DFT results

We ran HSE06 on N_{O}-V_{Sc} in C-type Sc2O3 (global-minimum configuration found for each charge state) (remark: its two charges lie on unlike sites or axes; it may have changed its form; not checked against measurements) and found that its transition level above the valence band top at -2% biaxial strain in the (001) plane in the most favourable orientation (+4/+2) is 0.974 eV and its transition level above the valence band top at +2% biaxial strain in the (001) plane in the most favourable orientation (+4/+2) is 1.114 eV.